Crystal  Symmetry  Theory  Result
zircon-type PbThV2O8  #119  r²SCAN  calculated least direct gap 3.00 eV; calculated band gap with spin-orbit coupling 2.49 eV
ScCu4Ga  #216  r²SCAN  states at the Fermi level 0.055 per eV per atom